BaAlGe (No. 187), r²SCAN geometry by r2SCAN with spin–orbit coupling + Boltzmann transport with a constant mean free path (remark: not checked against measurements; the lattice has imaginary phonons at 295 K in one or more functionals) => orbital contribution to the transverse MR ratio (3-axis avg., B·λ = 100 T·nm) 0.50 %, orbital contribution to the transverse MR ratio (3-axis avg., B·λ = 1000 T·nm) 28 %, longitudinal Lorentz-force magnetoresistance Δρ/ρ0 (three-axis mean, B × mean free path = 100 T nm) 0.25 %, longitudinal Lorentz-force magnetoresistance Δρ/ρ0 (three-axis mean, B × mean free path = 1000 T nm) 12 %
Sn(NMe2)4 adsorbed on bare C54-TiSi2(001), coverage 0.64 per nm², intact by r2SCAN+rVV10 (remark: partly dissociated, with a bond stretched by over 18%; the thin slab distorts; the surface is metastable, as it has a lower form; at best metastable, as a reacted form is lower in r2SCAN+rVV10) => closest bonding distance of adsorbate Sn to surface Si 2.79 Å, closest bonding distance of adsorbate N to surface Ti 2.06 Å, largest-magnitude change in Sn-N bond length on adsorption (signed) 0.472 Å, largest-magnitude change in C-N bond length on adsorption (signed) 0.016 Å, largest-magnitude change in C-H bond length on adsorption (signed) 0.011 Å
isolated Cr⁰–Sb⁰ atom pair, lowest electronic state found, head-on collision, vs. center-of-mass energy by scalar-relativistic ωB97M-V (remark: not checked against measurements) => classical turning point at 1000 eV 0.613 Å, classical turning point at 3000 eV 0.433 Å
rutile tin dioxide (No. 136), substitutional gallium on the tin site (Ga_Sn), net charge -1 per defect, number density 1 x 10^20/cm^3, scattering by free charge carriers excluded by PBEsol (partly with r2SCAN force constants) + T-matrix and Boltzmann transport (remark: the same calculation in r2SCAN missed its lab check on dopants that give free carriers; the defect's scattering is probably a little low) => phonon thermal conductivity normal to the c-axis at 300 K 30.5 W/m·K, c-axis lattice thermal conductivity κL at 300 K 44.7 W/m·K
amorphous phase of In-Ga-Zn-O with 1:3:6 cation stoichiometry, H atom (neighbours Zn at 1.71 Å (which has 4 O), Zn at 1.72 Å (4 O); nearest O at 2.43 and 2.46 Å) with the most spin in its sphere at interstitial H (charge 0; as H on metal; nearest metals Zn at 1.7 Å, Zn at 1.7 Å, Ga at 2.5 Å, Zn at 2.9 Å and In at 3.4 Å) by r2SCAN (remark: a learned potential made the glass; the structure isn't a minimum in HSE06; this form is never the stable one in HSE06) => Ns↑ − Ns↓ in the atom's PAW sphere 0.187 electrons
cyclo[CH2CH2CHCHCH]* → CpH* + H* on Si-terminated Mo3Si(110) by harmonic transition-state theory on optB88-vdW//rev-vdW-DF2 (remark: the same calculation in rev-vdW-DF2 missed its lab check on barriers) => log₁₀ of the forward rate constant kf (s⁻¹) at 200 °C 4.0, log₁₀ of the forward rate constant kf (s⁻¹) at 300 °C 5.4, log₁₀ of the forward rate constant kf (s⁻¹) at 400 °C 6.4, log10(k_rev/s⁻¹) at 300 °C, per site at unit coverages 8.9
Ru(0001), with a quarter layer of O in hcp hollows (2×2), O atom (in O2Ru; bonded to Ru) of reacted RuO4 (split into O2Ru (on Ru) and 2 × O (on Ru)), coverage 0.99 per nm² by PBEsol ΔSCF on r2SCAN+rVV10 geometries (remark: not checked against measurements; other products may be lower) => BE(O 1s) + Φ(adsorbate-free surface) − BE(O 1s, O bonded to Ru in RuO4 gas) -4.42 eV
F at the Σ3 (112)[1-10] symmetric tilt grain boundary in fcc Rh, most stable interstitial site, one solute atom per 0.71 nm² by r2SCAN (remark: this method missed its lab check) => energy change on moving the solute from a substitutional site in bulk Rh to the segregation site -0.65 eV